Calculated properties

InBPAs in P3m1, #156, -1.6% biaxial strain in the (10-10) plane; PET-OMAD-S (machine-learned potential); strain-induced change in total energy: 5.781 meV/atom; average in-plane stress (tensile positive): -3.028 GPa
ordered SnS₀.₅Se₀.₂₅Te₀.₂₅ in C2/m, #12, -0.5% biaxial strain in the (100) plane; optB88-vdW; strain-induced change in total energy: 0.316 meV/atom; average in-plane stress (tensile positive): -0.356 GPa
SnSi₂CGe₂ in Imm2, #44, -1% biaxial strain in the (001) plane; PBEsol; strain-induced change in total energy: 1.825 meV/atom; average in-plane stress (tensile positive): -1.505 GPa
VCoSi in F-43m, #216, -2% biaxial strain in the (001) plane; SevenNet-l3i5 (machine-learned potential); strain-induced change in total energy: 5.612 meV/atom; average in-plane stress (tensile positive): -3.185 GPa
ordered ZnSe₀.₅S₀.₅ in P3m1, #156, +2% uniaxial strain along [11-20], other dimensions held; PBEsol; strain-induced change in total energy: 2.868 meV/atom; stress along the uniaxial loading direction (positive for tension): 2.180 GPa
Ni₃Au₂Cd₃ in Pmmm, #47, +1.6% biaxial strain in the (001) plane; r²SCAN; strain-induced change in total energy: 3.475 meV/atom; average in-plane stress (tensile positive): 2.162 GPa
ordered Ge₀.₂₅Si₀.₇₅O₂ in Cmmm, #65, +1% biaxial strain in the (001) plane, other dimensions held; PBEsol; strain-induced change in total energy: 2.602 meV/atom; average in-plane stress (tensile positive): 5.485 GPa
Al₃PAsSb in P3m1, #156, -4.5% biaxial strain in the (0001) plane, other dimensions held; PBEsol; strain-induced change in total energy: 54.02 meV/atom; average in-plane stress (tensile positive): -8.682 GPa
CuCo₂MnGe₂ in P-3m1, #164, +6.75% shear strain between [1-100] and [0001]; PET-OMat-S (machine-learned potential); strain-induced change in total energy: 5.237 meV/atom; shearing stress: 2.039 GPa
ordered Sn₀.₂₅Ge₀.₂₅Si₀.₅O₂ in C2, #5, +3% biaxial strain in the (001) plane; PET-MAD-S 1.6 (machine-learned potential); strain-induced change in total energy: 3.186 meV/atom; average in-plane stress (tensile positive): 1.076 GPa
HfZrCN in R3m, #160, -1.2% biaxial strain in the (10-10) plane; CHGNet 0.3.0 (machine-learned potential); strain-induced change in total energy: 3.644 meV/atom; average in-plane stress (tensile positive): -3.827 GPa
Si₂CGe in P-4m2, #115, -1% uniaxial strain along [110]; LAK; strain-induced change in total energy: 1.077 meV/atom; stress along the uniaxial loading direction (positive for tension): -2.088 GPa
rock-salt AgCl in Fm-3m, +2.4% biaxial strain in the (111) plane, other dimensions held; PBE+D3(BJ); strain-induced change in total energy: 7.178 meV/atom; average in-plane stress (tensile positive): 2.141 GPa
ordered CdSe₀.₅S₀.₂₅Te₀.₂₅ in Pmm2, #25, +3% uniaxial strain along [100], other dimensions held; r²SCAN; strain-induced change in total energy: 5.485 meV/atom; stress along the uniaxial loading direction (positive for tension): 2.192 GPa
MoSeTe in P-6m2, +2% biaxial strain in the (0001) plane, other dimensions held; LDA; strain-induced change in total energy: 9.937 meV/atom; average in-plane stress (tensile positive): 3.836 GPa
ordered Sn₀.₄₃₇₅Ge₀.₁₈₇₅Si₀.₃₇₅ in Pm, #6, -1.5% biaxial strain in the (010) plane; PET-MAD-S 1.6 (machine-learned potential); strain-induced change in total energy: 4.416 meV/atom; average in-plane stress (tensile positive): -1.758 GPa
ordered CdSe₀.₅Te₀.₅ in Pmn2₁, #31, +2.25% shear strain between [001] and [100]; PET-OMat-S (machine-learned potential); strain-induced change in total energy: 0.575 meV/atom; shearing stress: 0.256 GPa
ScTlS₂ in P6₃/mmc, #194, +1% biaxial strain in the (10-10) plane; LDA; strain-induced change in total energy: 1.712 meV/atom; average in-plane stress (tensile positive): 1.259 GPa
Zn2SnSiO6 in R3, -2.4% biaxial strain in the (0001) plane; r²SCAN; strain-induced change in total energy: 17.43 meV/atom; average in-plane stress (tensile positive): -11.78 GPa
ordered Hf₀.₂₅Zr₀.₅Ti₀.₂₅O₂ in Pm, #6, +3.6% uniaxial strain along [100]; PET-MAD-S 1.6 (machine-learned potential); strain-induced change in total energy: 3.517 meV/atom; stress along the uniaxial loading direction (positive for tension): 1.805 GPa
ordered LiTa₀.₅Nb₀.₅O₃ in C2, #5, -1% biaxial strain in the (100) plane; SevenNet-l3i5 (machine-learned potential); strain-induced change in total energy: 0.954 meV/atom; average in-plane stress (tensile positive): -1.225 GPa
ordered Ge₀.₇₅Si₀.₂₅ in P-4m2, #115, +2% uniaxial strain along [001]; Tersoff (force field); strain-induced change in total energy: 3.059 meV/atom; stress along the uniaxial loading direction (positive for tension): 2.244 GPa
Mo₆CoIr in Pm-3, #200, -0.75% biaxial strain in the (111) plane; PET-OMat-S (machine-learned potential); strain-induced change in total energy: 1.769 meV/atom; average in-plane stress (tensile positive): -2.555 GPa
MgGeN₂ in P3m1, #156, +3% uniaxial strain along [0001]; MACE-MPA-0 (machine-learned potential); strain-induced change in total energy: 8.179 meV/atom; stress along the uniaxial loading direction (positive for tension): 7.000 GPa
berthierite (FeSb₂S₄), +2.4% biaxial strain in the (001) plane, other dimensions held; PBEsol; strain-induced change in total energy: 10.53 meV/atom; average in-plane stress (tensile positive): 3.575 GPa
CeRhCd₂In₃ in P-4m2, #115, +1% biaxial strain in the (100) plane; PET-OMat-S (machine-learned potential); strain-induced change in total energy: 1.835 meV/atom; average in-plane stress (tensile positive): 1.156 GPa
Sn2GeSi7 in Imm2, +1.5% shear strain between [001] and [100]; LDA; strain-induced change in total energy: 0.927 meV/atom; shearing stress: 0.911 GPa
CdHg₂Te₃ in Imm2, #44, -3% biaxial strain in the (010) plane; PBEsol; strain-induced change in total energy: 13.19 meV/atom; average in-plane stress (tensile positive): -2.006 GPa
ordered LiCl₀.₇₅Br₀.₂₅ in C2/m, #12, +2.4% biaxial strain in the (010) plane, other dimensions held; PBEsol; strain-induced change in total energy: 4.182 meV/atom; average in-plane stress (tensile positive): 1.719 GPa
ordered Si₂.₅Ge₀.₅N₄ in Pm, #6, +2.4% uniaxial strain along [010], other dimensions held; PET-MAD-S 1.6 (machine-learned potential); strain-induced change in total energy: 9.111 meV/atom; stress along the uniaxial loading direction (positive for tension): 11.30 GPa
TiCu in P4/nmm, #129, -4.5% biaxial strain in the (001) plane, other dimensions held; PET-MAD-S 1.6 (machine-learned potential); strain-induced change in total energy: 55.16 meV/atom; average in-plane stress (tensile positive): -15.35 GPa
BPO₄ in P1, #1, -3% biaxial strain in the (001) plane; PET-MAD-S 1.6 (machine-learned potential); strain-induced change in total energy: 9.903 meV/atom; average in-plane stress (tensile positive): -5.619 GPa